tetragonal NiCu2Al [I-4m2, No. 119] | HSE12s | near-Fermi-level density of states (DOS, window half-width ≈ 0.4 eV): 0.298 states/eV per atom
SrPt2B [P3212], Al substituting for B, 1 in 9 | DFT (r2SCAN) | near-Fermi-level density of states (DOS, window half-width ≈ 0.4 eV): 0.341 states/eV per atom
tetragonal MgPd2Zn [P4/mmm, No. 123] | hybrid DFT (HSE06) | near-Fermi-level density of states (DOS, window half-width ≈ 0.4 eV): 0.192 states/eV per atom | G_VRH: 60.47 GPa | E_VRH: 155.4 GPa | C11: 183.7 GPa | C12: 88.85 GPa | C13: 95.74 GPa
cubic RhGaSb [F-43m, No. 216], point defect Bi_Sb, 1 of 8 replaced | DFT (r2SCAN) | near-Fermi-level density of states (DOS, window half-width ≈ 0.4 eV): 0.378 states/eV per atom
Ti2TaNbC4 [Pmmm] | OFR2 | near-Fermi-level density of states (DOS, window half-width ≈ 0.4 eV): 0.283 states/eV per atom
Sc2ZrIr9 [P4/mmm], neutral Sc vacancy, 24-atom cell | r²SCAN+D3(BJ)+SOC | near-Fermi-level density of states (DOS, window half-width ≈ 0.4 eV): 0.841 states/eV per atom
Ba2Mg4GaSn3 [C222], Al substituting for Mg (site 2 of 3), 1 in 12 | GAM | near-Fermi-level density of states (DOS, window half-width ≈ 0.4 eV): 0.370 states/eV per atom
Nb2MoGe2 [P4/mbm] | SCAN | near-Fermi-level density of states (DOS, window half-width ≈ 0.4 eV): 0.597 states/eV per atom